{"formula": "YTlSe2", "sg": "P63/mmc", "xc": "DFT-PBEsol", "c13 [GPa]": 30.10, "c33 [GPa]": 81.26, "c44 [GPa]": 25.85, "Poisson's ratio (Hill)": 0.270, "longitudinal sound velocity vl (polycrystalline) [km/s]": 3.376, "aggregate shear-wave velocity VS [km/s]": 1.895}
{"formula": "BeMgSn2P4", "sg": "I-42m", "xc": "rVV10", "c13 [GPa]": 48.51, "c33 [GPa]": 87.19, "c44 [GPa]": 47.71, "Poisson's ratio (Hill)": 0.262, "longitudinal sound velocity vl (polycrystalline) [km/s]": 5.612, "aggregate shear-wave velocity VS [km/s]": 3.189}